DFT results

We ran AMSET without the carriers' screening of phonons (r2SCAN's bands fitted to HSE06's, with spin-orbit coupling) on In2TeS2 [I41md] and found that its ratio of POP to total scattering rate for holes in the pristine crystal at T = 900 K is 94 %, its p-type power factor anisotropy at 900 K (AMSET, best-axis peak over worst-axis value at the same doping) is 1.5, its maximum p-type power factor along the best axis at 900 K from AMSET is 1.4 μW/(cm K²), its p-type conductivity at p = 10¹⁹ cm⁻³ and 900 K (AMSET) is 0.00 S/cm and its hole mobility at p = 10¹⁹ cm⁻³ and 900 K (AMSET) is 0.0 cm²/(V s). We ran r2SCAN, from the optical spectrum on Zr₄N [#64] and found that its Drude plasma frequency is 2.43 eV. When the (001) face of SrGeOSe₂ [#19] is calculated with r2SCAN+rVV10, the specific surface energy is 0.6 J/m2. We ran r2SCAN+rVV10 on half-Heusler YPdSb [F-43m] and found that its elastic shear modulus is 49 GPa and its modulus of elasticity in tension is 127 GPa.